Computed values

Ge4SeS3 in P-1, interstitial C, an ordered alloy / DD-RSH-CAM / nearest-neighbor C-S distance (charge state +2): 1.78 Å / nearest-neighbor C-S distance (charge state +1): 1.76 Å / nearest-neighbor C-S distance (charge state 0): 1.77 Å / nearest-neighbor C-S distance (charge state -2): 1.75 Å